Simulation summary

According to rVV10, tetragonal TiNbN2 (#123) (+1% [100] uniaxial strain) has an electronic DOS in a window of about ±0.2 eV centered on the Fermi energy of 0.500 states/eV per atom, a mean Fermi speed of 7.344 10⁵ m/s and a longitudinal stress in uniaxial tension (+) or compression (−) of 2.664 GPa.
According to DFT-LDA, tetragonal La2FeAlO6 (#123) has an electronic DOS in a window of about ±0.2 eV centered on the Fermi energy of 0.254 states/eV per atom, a spin polarization near the Fermi level of -58.09 % and a largest local spin magnetic moment μ_spin of 1.997 μB.
According to DFT (r2SCAN), hexagonal MnSTe (#187) has an electronic DOS in a window of about ±0.2 eV centered on the Fermi energy of 0.403 states/eV per atom, a spin polarization near the Fermi level of 39.73 % and a largest local spin magnetic moment μ_spin of 3.350 μB.
According to DFT (PBEsol), trigonal Ge2Ga2Te5 (#164) ((0001) plane strained biaxially by +3%, remaining dimensions unchanged) (remark: doubtful) has an electronic DOS in a window of about ±0.2 eV centered on the Fermi energy of 0.379 states/eV per atom.
According to DFT (PBE), CaF2-type NiSi2 has an electronic DOS in a window of about ±0.2 eV centered on the Fermi energy of 0.304 states/eV per atom, a mean Fermi speed of 6.867 10⁵ m/s, a VRH shear modulus G of 47.37 GPa, an aggregate Young's modulus Y (VRH) of 128.1 GPa, a C11 of 179.6 GPa and a C12 of 126.3 GPa.
According to RPBE, CaCu5-type YCu5 has an electronic DOS in a window of about ±0.2 eV centered on the Fermi energy of 0.559 states/eV per atom.
At the DFT (PBE) level, L12 NbCo3 (Pm-3m) shows an electronic DOS in a window of about ±0.2 eV centered on the Fermi energy of 1.010 states/eV per atom and a mean Fermi speed of 2.521 10⁵ m/s.
According to DFT-LDA, rhombohedral Cu2PF (#166) (at 6 gigapascals) has an electronic DOS in a window of about ±0.2 eV centered on the Fermi energy of 0.296 states/eV per atom and a mean Fermi speed of 6.492 10⁵ m/s.
At the optB88-vdW level, tetragonal SrVN2 (#129) (at 20 gigapascals) shows an electronic DOS in a window of about ±0.2 eV centered on the Fermi energy of 0.660 states/eV per atom.
According to optB88-vdW, tetragonal Ca2MoFeSi2 (#115) has an electronic DOS in a window of about ±0.2 eV centered on the Fermi energy of 0.674 states/eV per atom, a spin polarization near the Fermi level of 24.35 % and a largest local spin magnetic moment μ_spin of 2.054 μB.
According to DFT (PBEsol), tetragonal Mn2CoAu (#123) (remark: not the ground state) has an electronic DOS in a window of about ±0.2 eV centered on the Fermi energy of 0.503 states/eV per atom, a mean Fermi speed of 4.581 10⁵ m/s, a spin polarization near the Fermi level of -17.69 % and a largest local spin magnetic moment μ_spin of 3.371 μB.
According to DFT (PBE), cubic LaO (#225) has an electronic DOS in a window of about ±0.2 eV centered on the Fermi energy of 0.519 states/eV per atom and a mean Fermi speed of 6.823 10⁵ m/s.
At the DFT (PBE) level, A15 Nb3Ga (#223) shows an electronic DOS in a window of about ±0.2 eV centered on the Fermi energy of 1.556 states/eV per atom.
According to optB88-vdW, cubic LaH2 (#225) (cell parameters taken from LuH2) has an electronic DOS in a window of about ±0.2 eV centered on the Fermi energy of 0.216 states/eV per atom, a mean Fermi speed of 7.150 10⁵ m/s, a C11 of 178.9 GPa, a C12 of 209.0 GPa and a C44 of 11.78 GPa.
At the SCAN level, orthorhombic Ag3Cu3Sn2 (#25) shows an electronic DOS in a window of about ±0.2 eV centered on the Fermi energy of 0.271 states/eV per atom.
In experiments on unstrained AgMg (beta', Pm-3m), the C11 is 87.2 GPa (single crystal, 77 K) and the C12 is 59.3 GPa (single crystal, 77 K). At the DFT (PBEsol) level, B2 AgMg (Pm-3m) (on the lattice of AgCd) shows an electronic DOS in a window of about ±0.2 eV centered on the Fermi energy of 0.288 states/eV per atom, a mean Fermi speed of 13.00 10⁵ m/s, a VRH shear modulus G of 32.92 GPa, an aggregate Young's modulus Y (VRH) of 84.50 GPa, a C11 of 84.68 GPa and a C12 of 55.28 GPa.